* cubic Y2O3 in Ia-3, No. 206, Al_Y, charge +1, spin 1/2, on the Y site with 6 O at a mean 2.28 Å, about C1 symmetry, nucleus: Y with 6 O at 2.23 to 2.40 Å, 2.34 Å from the atom with the most spin: HSE06 (remark: the isotropic part lacks core polarization) smallest-magnitude principal component of A(⁸⁹Y) 5.05 MHz, intermediate-magnitude principal value of the ⁸⁹Y hyperfine tensor 5.37 MHz, yttrium-89 principal hyperfine coupling of greatest magnitude 5.68 MHz